Formula & Space group & System & Theory & Remark & Result \\
\hline
SrY2RhO6 & No. 14 & (0 1 0) face, terminated by O over O, O and Y & DFT-r2SCAN & - & outer atoms move out from slab middle (O) -0.67 Å \\
Rb2CdO2 & No. 60 & Cd–Rb antisite pair, charge: 0 & DFT-r2SCAN & - & energy to exchange two nearby atoms 1.50 eV \\
In2MoO6 & No. 136 & H at an interstitial site (H_i) & r2SCAN with HSE06 band edges & further charges may be stable; Its formation energy is below zero at every Fermi level, so either the crystal takes up this defect in bulk, or a competing phase that would limit it isn't listed & transition level above valence band (+1/0) 2.14 eV; transition level below conduction band (+1/0) 0.18 eV \\
Sr2CuFeO3S & No. 129 & (1 0 1) face, terminated by O over Fe, from the bulk band edges & DFT-r2SCAN & - & ionization potential 3.92 eV \\